First-principles data

| Crystal | Space group | Method | Near-Fermi-level density of states (DOS, window half-width ≈ 0.2 eV) [states/eV per atom] |
|---|---|---|---|
| hexagonal Ir1 Ru3 | P6₃/mmc | PBEsol | 0.850 |